Computed values

Within r²SCAN, Li on Ta's site in rock-salt TaC in Fm-3m (remark: not checked against measurements) is found to have an isotropic elastic dipole (positive for lattice expansion) of -3.7 eV. A Na interstitial in zinc-blende GaSb (in the most stable geometry along its diffusion pathway) was studied in r²SCAN (remark: not checked against measurements), where its one third of the trace of the isotropic elastic dipole tensor, Tr(P)/3, in the +1 charge state with the Fermi energy at the valence-band edge (positive if the defect expands the lattice) equals 6.1 eV.